HgCdSTe in R3m, +1% biaxial strain in the (0001) plane by SG4 (remark: without LO-TO splitting) → highest zone-center phonon frequency 256 cm-1
Cu4GeSnTe6 in Cm, no. 8, uniaxial [010] strain of -1% by r2SCAN meta-GGA → density of states within about 0.4 eV of the Fermi level 0.185 states/eV per atom, energy relative to the unstrained cell 0.666 meV/atom, uniaxial stress, positive in tension -0.716 GPa
CuO8S2Zn in C2/m, no. 12, (001) biaxial strain, ε = +0.75% by PBEsol+DMFT → largest lasting moment of a d shell in the paramagnet 0.963 μB, largest instantaneous moment of a d shell 0.986 μB
BrCdCl2Rb in P4/mmm, no. 123, uniaxial [001] strain of +1% by r2SCAN meta-GGA → volume 30.2 Å³/atom
SnSrZn in P-6m2, no. 187 by r²SCAN+D3(BJ)-ATM (remark: doubtful) → mean Fermi velocity 4.393 10⁵ m/s
BrC3FTe3 in P21/c, no. 14, 4 GPa by rVV10 → volume 20.9 Å³/atom
Mn2Fe3Ni2 in I4mm, -3% biaxial strain in the (110) plane by DFT (PBEsol) (remark: doubtful) → mean in-plane stress, positive in tension -9.917 GPa
Al3MnSi2Zr3 in P-62m, no. 189 by HSE06 hybrid DFT → lowest optical phonon at the zone centre (negative if imaginary) 152.2 cm⁻¹
ordered Sr0.5Ca0.5P2 in C2, no. 5, 3 GPa by HSE06 hybrid DFT → calculated band gap 0.00 eV
Ti2Ag in I4/mmm, +1.5% uniaxial strain along [100] by SevenNet-l3i5 (machine-learned potential) → volume 17.4 Å³/atom
AuSnSr2 in Amm2, no. 38, same cell size and shape as Sr2AuAl by r²SCAN+SOC → density of states within about 0.2 eV of the Fermi level 0.639 states/eV per atom, mean Fermi velocity 3.623 10⁵ m/s
Ag2Ca2F2STe in P4mm, no. 99 by rev-vdW-DF2 → bulk modulus 64 GPa